Calculated properties

SrAl2S4 (I422) / PET-OMAD-S (machine-learned potential) / atomic volume: 22.8 Å^3/atom
Ge3PbSi (Imm2, orthorhombic) / HSE06 / atomic volume: 25.4 Å^3/atom
Sc3Tl2InTe6 (C2/m) / HSE06 / atomic volume: 31.6 Å^3/atom
YCoAl2 (Cmcm) / MACE-MPA-0 (machine-learned potential) / atomic volume: 17.7 Å^3/atom